Computed values

Task: estimate the PBEsol ΔSCF on r2SCAN+rVV10 geometries result for an N atom (bonded to 2 C and Si) of intact adsorbed SiH(NMe2)3 on bare amorphous InGaZnO4 (coverage 0.86 per nm²) (remark: its lab check passed, but had no case like this; one small patch, and a learned potential made the glass; at best metastable, as a reacted form is lower; a bond of the surface opens).
Answer: core-level N 1s binding energy (from the vacuum level of the adsorbate-free surface, calibrated to one measured line) 404.22 eV